Simulation summary

When substitutional antimony on the gallium site (Sb_Ga) in 3C-GaP (charge -1, spin 1/2, about C3v symmetry, nucleus: P with 4 Ga at 2.36 to 2.37 Å, 3.85 Å from the atom with the most spin, mean of 3 alike) is calculated with DD-PBE0 on HSE06 geometries (remark: the isotropic part lacks core polarization), the ³¹P isotropic hyperfine interaction a_iso is 55.9 MHz and the axial hyperfine parameter b of phosphorus-31 (with A∥ = a + 2b) is 1.86 MHz.